DFT results

beta-CoB4O7, ferromagnetic | DFT (r2SCAN) | net magnetic moment 0.25 μB per atom